DFT-r2SCAN predicts that tetragonal ZnNi2AuN (space group No. 123) has a density of 11.21 g/cm3, a mean nearest-neighbor separation of 2.082 Å, a cell parameter a of 3.805 Å, a unit-cell edge length c of 4.026 Å and a mean bond length between the Zn site and its 2 nearest neighbours of 2.013 Å.